Task: estimate the DFT-LDA result for an antiparallel bilayer of CdI2-type ZnBr2 on SnSe2 midway between AbC AcB and AbC BaC stacking (stacking written from the bottom layer up, anion sites capitalized, lattice mismatch fully accommodated by strain) (remark: not checked against measurements).
Answer: stacking energy ΔE_stack relative to the AbC AcB registry 15.53 meV per unit cell, interlayer spacing d (between the facing atomic planes) 3.188 angstrom and electrostatic potential jump from the vacuum below to the vacuum above 127.5 mV

Q: What does r2SCAN+rVV10 give for a SnSSe monolayer (Se-Sn-S from the bottom) on SnSe2, the upper layer displaced by 7/12 of the long diagonal of the cell relative to AbC CbA stacking (in-plane positions lettered from the bottom up, anions as capitals, layers strained to match, AbC AcB corresponds to 1/3) (remark: not checked against measurements)?
A: The stacking energy ΔE_stack relative to the AbC AcB registry is 14.03 meV per unit cell, the interlayer spacing d (between the facing atomic planes) is 3.233 angstrom and the electrostatic potential jump from the vacuum below to the vacuum above is -306.4 mV.

Task: estimate the optB86b-vdW result for a bilayer of HfSSe (S-Hf-Se from the bottom) in AbC CbA stacking (stacking listed bottom to top, anions in uppercase) (remark: not checked against measurements; sensitive to the choice of valence shells).
Answer: stacking energy ΔE_stack relative to the AbC AcB registry 61.06 meV per unit cell and interlayer spacing d (between the facing atomic planes) 3.567 angstrom

Q: What does r2SCAN+rVV10 give for a PtSSe (Se-Pt-S from the bottom) on SnS2 bilayer midway between AbC AcB and AbC BaC stacking (stacking written from the bottom layer up, anion sites capitalized, lattice mismatch fully accommodated by strain) (remark: not checked against measurements)?
A: The stacking energy ΔE_stack relative to the AbC AcB registry is 20.28 meV per unit cell, the interlayer spacing d (between the facing atomic planes) is 3.249 angstrom and the electrostatic potential jump from the vacuum below to the vacuum above is -778.5 mV.

Task: estimate the rev-vdW-DF2 result for a bilayer of BiTeCl (Te-Bi-Cl from the bottom) in AbC CbA stacking (stacking listed bottom to top, anions in uppercase) (remark: not checked against measurements; sensitive to the choice of valence shells).
Answer: stacking energy ΔE_stack relative to the AbC AcB registry 84.72 meV per unit cell and interlayer spacing d (between the facing atomic planes) 3.802 angstrom

Task: estimate the r2SCAN+rVV10 result for a bilayer of PtSSe (S-Pt-Se from the bottom) on HfS2 with its upper layer shifted 1/6 of the cell's long diagonal from AbC CbA stacking (sites lettered from the bottom, anions in capitals, strained to a common lattice, AbC AcB is at 1/3) (remark: not checked against measurements).
Answer: stacking energy ΔE_stack relative to the AbC AcB registry 50.49 meV per unit cell, interlayer spacing d (between the facing atomic planes) 3.358 angstrom and electrostatic potential jump from the vacuum below to the vacuum above 759.3 mV

Task: estimate the r2SCAN+rVV10 result for an antiparallel bilayer of CdI2-type ZnBr2 on ZrSe2 midway between AbC AcB and AbC BaC stacking (sites lettered from the bottom, anions in capitals, strained to a common lattice) (remark: not checked against measurements).
Answer: stacking energy ΔE_stack relative to the AbC AcB registry 16.95 meV per unit cell, interlayer spacing d (between the facing atomic planes) 3.324 angstrom and electrostatic potential jump from the vacuum below to the vacuum above 93.8 mV

Task: estimate the DFT-LDA result for an antiparallel bilayer of MgBr2 on ZrSe2 midway between AbC AcB and AbC BaC stacking (sites lettered from the bottom, anions in capitals, strained to a common lattice) (remark: not checked against measurements).
Answer: stacking energy ΔE_stack relative to the AbC AcB registry 18.48 meV per unit cell, interlayer spacing d (between the facing atomic planes) 3.179 angstrom and electrostatic potential jump from the vacuum below to the vacuum above 148.9 mV